Task: estimate the PBEsol result for a chlorine-on-antimony substitution in AlSb (F-43m, No. 216) (neutral, Cl relaxed off the site, like an interstitial beside a vacancy) (remark: rough, as a distortion around the defect is nearly unstable).
Answer: Cl self-force constant along the softest principal axis 0.8 eV/Å², middle eigenvalue of the on-site force-constant matrix of Cl 2.6 eV/Å² and on-site spring constant k_max of chlorine in the direction of greatest stiffness 4.2 eV/Å²